Relaxed structures from a DFT study of the reaction WCl4* → WCl3* + Cl* (further dissociation; following WCl5 → WCl4* + Cl*; the grafted W is bonded to four Ir of the surface) on bare Ir(111)

They can include metastable forms and reference structures, such as a clean host or a free molecule. Learned potentials proposed many of the starting structures, and made any amorphous part.

A slab (Cl5Ir64W, net moment 0.7 μB), relaxed in r2SCAN+rVV10 with the first 32 atoms held:
70
Lattice="10.8437 0 0 -5.4218 9.3909 0 0 0 22.5" pbc="T T F"
Ir 0 1.565 6
Ir 2.711 1.565 6
Ir 5.422 1.565 6
Ir 8.133 1.565 6
Ir -1.355 3.913 6
Ir 1.355 3.913 6
Ir 4.066 3.913 6
Ir 6.777 3.913 6
Ir -2.711 6.261 6
Ir 0 6.261 6
Ir 2.711 6.261 6
Ir 5.422 6.261 6
Ir -4.066 8.608 6
Ir -1.355 8.608 6
Ir 1.355 8.608 6
Ir 4.066 8.608 6
Ir 1.355 0.783 8.213
Ir 4.066 0.783 8.213
Ir 6.777 0.783 8.213
Ir 9.488 0.783 8.213
Ir 0 3.13 8.213
Ir 2.711 3.13 8.213
Ir 5.422 3.13 8.213
Ir 8.133 3.13 8.213
Ir -1.356 5.478 8.213
Ir 1.355 5.478 8.213
Ir 4.066 5.478 8.213
Ir 6.777 5.478 8.213
Ir -2.711 7.826 8.213
Ir 0 7.826 8.213
Ir 2.711 7.826 8.213
Ir 5.422 7.826 8.213
Ir 0.003 0.003 10.374
Ir 2.719 0.011 10.449
Ir 5.414 0.001 10.381
Ir 1.354 2.341 10.424
Ir 4.054 2.345 10.397
Ir -1.338 2.351 10.433
Ir 6.778 2.351 10.375
Ir -2.695 4.688 10.402
Ir 0.003 4.705 10.432
Ir 2.703 4.685 10.373
Ir 5.409 4.69 10.374
Ir -1.354 7.039 10.384
Ir 1.351 7.04 10.376
Ir 4.06 7.038 10.377
Ir 6.775 7.045 10.371
Ir 2.688 9.383 10.41
Ir 5.439 1.593 12.547
Ir 4.088 3.94 12.549
Ir -2.759 6.258 12.547
Ir 4.059 8.578 12.542
Ir 8.097 1.56 12.553
Ir -1.403 3.924 12.647
Ir 6.76 3.915 12.558
Ir 0.004 6.256 12.564
Ir 2.745 6.251 12.552
Ir 5.421 6.259 12.56
Ir -4.082 8.568 12.55
Ir -1.386 8.613 12.579
Ir 1.391 8.63 12.587
Ir -0.051 1.515 12.679
Ir 2.738 1.545 12.679
Ir 1.386 3.97 12.672
Cl -0.003 7.809 14.504
W 0.983 3.053 14.785
Cl -0.203 0.997 15.07
Cl 2.948 1.726 15.117
Cl -1.201 4.061 15.087
Cl 1.738 4.501 16.377

A slab (Cl5Ir64W), relaxed in r2SCAN+rVV10 with the first 32 atoms held:
70
Lattice="10.8437 0 0 -5.4218 9.3909 0 0 0 22.5" pbc="T T F"
Ir 0 1.565 6
Ir 2.711 1.565 6
Ir 5.422 1.565 6
Ir 8.133 1.565 6
Ir -1.355 3.913 6
Ir 1.355 3.913 6
Ir 4.066 3.913 6
Ir 6.777 3.913 6
Ir -2.711 6.261 6
Ir 0 6.261 6
Ir 2.711 6.261 6
Ir 5.422 6.261 6
Ir -4.066 8.608 6
Ir -1.355 8.608 6
Ir 1.355 8.608 6
Ir 4.066 8.608 6
Ir 1.355 0.783 8.213
Ir 4.066 0.783 8.213
Ir 6.777 0.783 8.213
Ir 9.488 0.783 8.213
Ir 0 3.13 8.213
Ir 2.711 3.13 8.213
Ir 5.422 3.13 8.213
Ir 8.133 3.13 8.213
Ir -1.356 5.478 8.213
Ir 1.355 5.478 8.213
Ir 4.066 5.478 8.213
Ir 6.777 5.478 8.213
Ir -2.711 7.826 8.213
Ir 0 7.826 8.213
Ir 2.711 7.826 8.213
Ir 5.422 7.826 8.213
Ir 0.005 0.006 10.373
Ir 2.721 0.006 10.438
Ir 5.412 0.003 10.385
Ir 1.363 2.345 10.424
Ir 4.053 2.346 10.399
Ir -1.348 2.357 10.391
Ir 6.777 2.351 10.385
Ir -2.696 4.685 10.403
Ir -0.007 4.71 10.422
Ir 2.707 4.686 10.377
Ir 5.413 4.694 10.38
Ir -4.069 7.049 10.381
Ir -1.356 7.04 10.385
Ir 1.353 7.04 10.381
Ir 4.064 7.043 10.384
Ir 2.691 9.382 10.414
Ir 5.447 1.593 12.549
Ir -0.023 1.544 12.627
Ir 8.133 1.555 12.557
Ir -1.389 3.92 12.621
Ir 1.37 3.941 12.642
Ir 4.092 3.942 12.556
Ir 6.761 3.918 12.558
Ir 0.016 6.238 12.574
Ir 2.74 6.243 12.557
Ir -2.753 6.257 12.552
Ir 5.422 6.262 12.565
Ir -4.091 8.573 12.559
Ir -1.378 8.612 12.568
Ir 1.403 8.627 12.588
Ir 4.08 8.616 12.561
Ir 2.726 1.553 12.783
Cl 0.013 7.797 14.495
W 1.145 2.532 14.714
Cl -1.101 3.756 14.975
Cl 3.195 1.412 15.158
Cl 0.05 0.955 15.981
Cl 1.837 4.233 16.093

A slab (Cl5Ir64W, net moment 0.7 μB), relaxed in r2SCAN+rVV10 with the first 32 atoms held:
70
Lattice="10.8437 0 0 -5.4218 9.3909 0 0 0 22.5" pbc="T T F"
Ir 0 1.565 6
Ir 2.711 1.565 6
Ir 5.422 1.565 6
Ir 8.133 1.565 6
Ir -1.356 3.913 6
Ir 1.356 3.913 6
Ir 4.066 3.913 6
Ir 6.777 3.913 6
Ir -2.711 6.261 6
Ir 0 6.261 6
Ir 2.711 6.261 6
Ir 5.422 6.261 6
Ir -4.066 8.608 6
Ir -1.356 8.608 6
Ir 1.356 8.608 6
Ir 4.066 8.608 6
Ir 1.356 0.783 8.214
Ir 4.066 0.783 8.214
Ir 6.777 0.783 8.214
Ir 9.488 0.783 8.214
Ir 0 3.13 8.214
Ir 2.711 3.13 8.214
Ir 5.422 3.13 8.214
Ir 8.133 3.13 8.214
Ir -1.356 5.478 8.214
Ir 1.356 5.478 8.214
Ir 4.066 5.478 8.214
Ir 6.777 5.478 8.214
Ir -2.711 7.826 8.214
Ir 0 7.826 8.214
Ir 2.711 7.826 8.214
Ir 5.422 7.826 8.214
Ir 2.688 0.004 10.432
Ir 5.417 0.002 10.376
Ir 4.044 2.339 10.404
Ir 6.782 2.344 10.375
Ir 9.49 2.338 10.375
Ir 1.346 2.358 10.431
Ir -2.708 4.69 10.377
Ir 0.002 4.692 10.376
Ir 2.707 4.692 10.385
Ir 5.42 4.696 10.37
Ir -1.339 7.034 10.409
Ir 1.359 7.045 10.381
Ir 6.768 7.046 10.375
Ir 4.051 7.054 10.449
Ir 2.719 9.39 10.396
Ir 5.42 9.384 10.427
Ir 8.112 1.592 12.549
Ir 4.116 3.911 12.55
Ir -2.703 6.233 12.542
Ir 1.338 8.638 12.547
Ir 2.761 1.577 12.648
Ir 5.441 1.566 12.558
Ir -1.389 3.903 12.553
Ir 1.353 3.91 12.565
Ir 6.781 3.912 12.56
Ir 5.437 6.22 12.551
Ir -0.037 6.283 12.585
Ir 2.741 6.264 12.582
Ir -1.321 8.602 12.553
Ir -0.029 1.623 12.671
Ir -4.013 8.558 12.681
Ir 4.041 8.59 12.683
Cl 1.364 5.462 14.506
W 0.364 0.697 14.783
Cl 2.55 1.707 15.086
Cl -3.868 8.033 15.074
Cl 3.82 8.762 15.115
Cl -0.386 2.137 16.384

A slab (Cl5Ir64W, net moment 0.7 μB), relaxed in r2SCAN+rVV10 with the first 32 atoms held:
70
Lattice="10.8437 0 0 -5.4218 9.3909 0 0 0 22.5" pbc="T T F"
Ir 0 1.565 6
Ir 2.711 1.565 6
Ir 5.422 1.565 6
Ir 8.133 1.565 6
Ir -1.355 3.913 6
Ir 1.355 3.913 6
Ir 4.066 3.913 6
Ir 6.777 3.913 6
Ir -2.711 6.261 6
Ir 0 6.261 6
Ir 2.711 6.261 6
Ir 5.422 6.261 6
Ir -4.066 8.608 6
Ir -1.355 8.608 6
Ir 1.355 8.608 6
Ir 4.066 8.608 6
Ir 1.355 0.783 8.213
Ir 4.066 0.783 8.213
Ir 6.777 0.783 8.213
Ir 9.488 0.783 8.213
Ir 0 3.13 8.213
Ir 2.711 3.13 8.213
Ir 5.422 3.13 8.213
Ir 8.133 3.13 8.213
Ir -1.356 5.478 8.213
Ir 1.355 5.478 8.213
Ir 4.066 5.478 8.213
Ir 6.777 5.478 8.213
Ir -2.711 7.826 8.213
Ir 0 7.826 8.213
Ir 2.711 7.826 8.213
Ir 5.422 7.826 8.213
Ir 0.005 0.013 10.394
Ir 5.415 0 10.376
Ir 6.781 2.348 10.377
Ir -1.345 2.351 10.371
Ir 1.361 2.35 10.424
Ir 4.061 2.354 10.377
Ir -2.707 4.692 10.373
Ir 0.006 4.712 10.431
Ir 2.695 4.68 10.411
Ir 5.418 4.698 10.372
Ir -1.36 7.047 10.378
Ir 1.353 7.04 10.38
Ir -4.072 7.068 10.405
Ir 4.069 7.05 10.381
Ir 2.692 9.381 10.409
Ir 2.712 0.008 10.47
Ir 5.458 1.593 12.536
Ir -1.397 3.905 12.547
Ir 4.101 3.929 12.547
Ir -2.731 6.224 12.549
Ir 4.05 8.594 12.55
Ir 8.133 1.576 12.558
Ir 6.781 3.912 12.56
Ir -0.007 6.236 12.571
Ir 5.42 6.237 12.556
Ir 2.751 6.256 12.552
Ir -4.07 8.559 12.648
Ir -1.352 8.601 12.568
Ir 1.401 8.628 12.587
Ir -0.064 1.552 12.667
Ir 2.779 1.551 12.689
Ir 1.372 3.948 12.679
Cl -0.005 7.822 14.505
W 0.946 1.687 14.776
Cl 3.324 1.687 15.075
Cl 1.126 4.05 15.111
Cl -4.269 8.679 15.087
Cl -0.659 1.628 16.395

A slab (Cl5Ir64W), relaxed in r2SCAN+rVV10 with the first 32 atoms held:
70
Lattice="10.8437 0 0 -5.4218 9.3909 0 0 0 22.5" pbc="T T F"
Ir 0 1.565 6
Ir 2.711 1.565 6
Ir 5.422 1.565 6
Ir 8.133 1.565 6
Ir -1.355 3.913 6
Ir 1.355 3.913 6
Ir 4.066 3.913 6
Ir 6.777 3.913 6
Ir -2.711 6.261 6
Ir 0 6.261 6
Ir 2.711 6.261 6
Ir 5.422 6.261 6
Ir -4.066 8.608 6
Ir -1.355 8.608 6
Ir 1.355 8.608 6
Ir 4.066 8.608 6
Ir 1.355 0.783 8.213
Ir 4.066 0.783 8.213
Ir 6.777 0.783 8.213
Ir 9.488 0.783 8.213
Ir 0 3.13 8.213
Ir 2.711 3.13 8.213
Ir 5.422 3.13 8.213
Ir 8.133 3.13 8.213
Ir -1.356 5.478 8.213
Ir 1.355 5.478 8.213
Ir 4.066 5.478 8.213
Ir 6.777 5.478 8.213
Ir -2.711 7.826 8.213
Ir 0 7.826 8.213
Ir 2.711 7.826 8.213
Ir 5.422 7.826 8.213
Ir 0.011 0.014 10.403
Ir 2.718 0.009 10.438
Ir 5.418 0.001 10.377
Ir 8.11 0.018 10.444
Ir -1.349 2.349 10.382
Ir 6.773 2.347 10.383
Ir 1.358 2.351 10.406
Ir 4.058 2.351 10.378
Ir 2.7 4.683 10.394
Ir 5.437 4.681 10.407
Ir 8.132 4.692 10.373
Ir 1.352 7.039 10.377
Ir -4.068 7.066 10.398
Ir -1.359 7.05 10.38
Ir 4.069 7.054 10.376
Ir -0.013 4.695 10.471
Ir -2.729 6.256 12.537
Ir 2.747 6.256 12.542
Ir 8.125 1.535 12.589
Ir 5.399 1.577 12.553
Ir -1.361 3.924 12.576
Ir 4.082 3.913 12.552
Ir 6.736 3.934 12.583
Ir 0.001 6.242 12.577
Ir 5.406 6.252 12.556
Ir -4.067 8.561 12.63
Ir -1.359 8.614 12.571
Ir 1.389 8.614 12.587
Ir 4.052 8.576 12.559
Ir -0.08 1.523 12.694
Ir 2.798 1.548 12.732
Ir 1.378 3.952 12.661
Cl 8.095 3.166 14.521
Cl -0.003 7.809 14.519
W 1.263 1.678 14.608
Cl -3.974 8.71 15.038
Cl 1.478 3.987 15.074
Cl 0.47 1.617 16.817

A slab (Cl5Ir64W), relaxed in r2SCAN+rVV10 with the first 32 atoms held:
70
Lattice="10.8437 0 0 -5.4218 9.3909 0 0 0 22.5" pbc="T T F"
Ir 0 1.565 6
Ir 2.711 1.565 6
Ir 5.422 1.565 6
Ir 8.133 1.565 6
Ir -1.355 3.913 6
Ir 1.355 3.913 6
Ir 4.066 3.913 6
Ir 6.777 3.913 6
Ir -2.711 6.261 6
Ir 0 6.261 6
Ir 2.711 6.261 6
Ir 5.422 6.261 6
Ir -4.066 8.608 6
Ir -1.355 8.608 6
Ir 1.355 8.608 6
Ir 4.066 8.608 6
Ir 1.355 0.783 8.213
Ir 4.066 0.783 8.213
Ir 6.777 0.783 8.213
Ir 9.488 0.783 8.213
Ir 0 3.13 8.213
Ir 2.711 3.13 8.213
Ir 5.422 3.13 8.213
Ir 8.133 3.13 8.213
Ir -1.356 5.478 8.213
Ir 1.355 5.478 8.213
Ir 4.066 5.478 8.213
Ir 6.777 5.478 8.213
Ir -2.711 7.826 8.213
Ir 0 7.826 8.213
Ir 2.711 7.826 8.213
Ir 5.422 7.826 8.213
Ir 0.009 0.014 10.398
Ir 2.715 0.011 10.446
Ir 5.417 0.002 10.377
Ir 8.111 0.018 10.444
Ir -1.348 2.35 10.383
Ir 4.056 2.349 10.382
Ir 6.774 2.347 10.383
Ir 1.354 2.351 10.408
Ir 2.695 4.683 10.398
Ir 5.435 4.68 10.407
Ir 8.132 4.692 10.373
Ir 1.352 7.04 10.377
Ir -4.07 7.066 10.396
Ir -1.36 7.052 10.381
Ir 4.068 7.054 10.375
Ir -0.018 4.697 10.464
Ir -2.731 6.256 12.536
Ir 2.745 6.256 12.544
Ir 8.139 1.535 12.593
Ir 5.412 1.578 12.553
Ir -1.359 3.919 12.572
Ir 4.082 3.919 12.553
Ir 6.737 3.934 12.58
Ir -0.002 6.246 12.573
Ir 5.404 6.25 12.554
Ir -4.083 8.558 12.626
Ir -1.36 8.607 12.573
Ir 1.39 8.617 12.587
Ir 4.051 8.582 12.559
Ir -0.06 1.521 12.714
Ir 2.812 1.55 12.73
Ir 1.368 3.955 12.657
Cl 8.106 3.16 14.52
Cl -0.013 7.801 14.519
W 1.411 1.674 14.619
Cl -4.132 8.697 15.02
Cl 1.276 3.994 15.063
Cl 1.881 1.598 16.922

A slab (Cl5Ir64W), relaxed in r2SCAN+rVV10 with the first 32 atoms held:
70
Lattice="10.8437 0 0 -5.4218 9.3909 0 0 0 22.5" pbc="T T F"
Ir 0 1.565 6
Ir 2.711 1.565 6
Ir 5.422 1.565 6
Ir 8.133 1.565 6
Ir -1.355 3.913 6
Ir 1.355 3.913 6
Ir 4.066 3.913 6
Ir 6.777 3.913 6
Ir -2.711 6.261 6
Ir 0 6.261 6
Ir 2.711 6.261 6
Ir 5.422 6.261 6
Ir -4.066 8.608 6
Ir -1.355 8.608 6
Ir 1.355 8.608 6
Ir 4.066 8.608 6
Ir 1.355 0.783 8.213
Ir 4.066 0.783 8.213
Ir 6.777 0.783 8.213
Ir 9.488 0.783 8.213
Ir 0 3.13 8.213
Ir 2.711 3.13 8.213
Ir 5.422 3.13 8.213
Ir 8.133 3.13 8.213
Ir -1.356 5.478 8.213
Ir 1.355 5.478 8.213
Ir 4.066 5.478 8.213
Ir 6.777 5.478 8.213
Ir -2.711 7.826 8.213
Ir 0 7.826 8.213
Ir 2.711 7.826 8.213
Ir 5.422 7.826 8.213
Ir 0.006 0.017 10.396
Ir 2.713 0.004 10.441
Ir 5.416 0.026 10.412
Ir 1.349 2.35 10.405
Ir 4.057 2.349 10.383
Ir 6.779 2.347 10.383
Ir -1.349 2.352 10.372
Ir 0.002 4.709 10.428
Ir 2.716 4.672 10.436
Ir 5.416 4.692 10.375
Ir 8.109 4.679 10.407
Ir 1.352 7.039 10.373
Ir 4.068 7.05 10.377
Ir -4.07 7.066 10.398
Ir -1.361 7.051 10.379
Ir 2.69 9.38 10.405
Ir -2.728 6.236 12.547
Ir 2.738 6.266 12.55
Ir 5.412 6.275 12.547
Ir 5.438 1.557 12.575
Ir 8.168 1.555 12.561
Ir -1.377 3.898 12.552
Ir 4.062 3.94 12.572
Ir 6.82 3.93 12.59
Ir -0.008 6.236 12.566
Ir -4.085 8.562 12.631
Ir -1.367 8.594 12.575
Ir 1.401 8.621 12.582
Ir 4.046 8.597 12.556
Ir -0.084 1.536 12.72
Ir 2.79 1.538 12.692
Ir 1.343 3.954 12.667
Cl 5.485 3.141 14.515
Cl -0.028 7.805 14.511
W 1.461 1.697 14.602
Cl -4.185 8.731 15.037
Cl 1.22 3.997 15.087
Cl 2.392 1.61 16.752

A slab (Cl5Ir64W), relaxed in r2SCAN+rVV10 with the first 32 atoms held:
70
Lattice="10.8437 0 0 -5.4218 9.3909 0 0 0 22.5" pbc="T T F"
Ir 0 1.565 6
Ir 2.711 1.565 6
Ir 5.422 1.565 6
Ir 8.133 1.565 6
Ir -1.356 3.913 6
Ir 1.356 3.913 6
Ir 4.066 3.913 6
Ir 6.777 3.913 6
Ir -2.711 6.261 6
Ir 0 6.261 6
Ir 2.711 6.261 6
Ir 5.422 6.261 6
Ir -4.066 8.608 6
Ir -1.356 8.608 6
Ir 1.356 8.608 6
Ir 4.066 8.608 6
Ir 1.356 0.783 8.214
Ir 4.066 0.783 8.214
Ir 6.777 0.783 8.214
Ir 9.488 0.783 8.214
Ir 0 3.13 8.214
Ir 2.711 3.13 8.214
Ir 5.422 3.13 8.214
Ir 8.133 3.13 8.214
Ir -1.356 5.478 8.214
Ir 1.356 5.478 8.214
Ir 4.066 5.478 8.214
Ir 6.777 5.478 8.214
Ir -2.711 7.826 8.214
Ir 0 7.826 8.214
Ir 2.711 7.826 8.214
Ir 5.422 7.826 8.214
Ir 0.004 0.008 10.379
Ir 5.412 0.009 10.378
Ir -1.355 2.349 10.37
Ir 6.772 2.349 10.368
Ir 1.365 2.365 10.406
Ir 4.05 2.362 10.409
Ir 0.003 4.718 10.409
Ir 2.709 4.692 10.412
Ir 5.411 4.717 10.41
Ir 8.13 4.689 10.379
Ir -1.355 7.04 10.375
Ir 1.359 7.03 10.405
Ir 4.058 7.03 10.404
Ir 6.774 7.038 10.377
Ir 2.707 9.364 10.443
Ir -2.716 9.387 10.453
Ir -0.041 1.582 12.547
Ir 5.464 1.58 12.548
Ir -2.709 6.22 12.543
Ir 2.708 1.533 12.631
Ir 8.132 1.579 12.563
Ir -1.372 3.898 12.571
Ir 6.799 3.895 12.57
Ir -0.024 6.21 12.569
Ir 5.448 6.211 12.57
Ir 2.71 6.272 12.625
Ir -4.053 8.604 12.567
Ir -1.371 8.606 12.566
Ir 1.371 8.64 12.58
Ir 4.048 8.641 12.578
Ir 1.248 3.875 12.756
Ir 4.181 3.878 12.761
Cl -0.074 7.894 14.51
Cl 5.497 7.885 14.505
W 2.728 3.88 14.629
Cl 2.68 1.533 15.029
Cl 2.698 6.215 15.024
Cl 2.892 3.874 16.978
